Computed values

* otherwise H-covered Si(001)-2×1, band of the Ge-H stretch of GeH2 bonded to two Si (the higher in wavenumber of 2 such; one mode per cell) at the reacting site before the step Cl* + H* → HCl(g) (with one atom from each of two neighbouring top atoms that aren't dimerised (GeH-Cl and GeH-H); each site atom also has an outer H), 2.4 nm² cell: DFT-PBEsol harmonic frequency 2067 cm^-1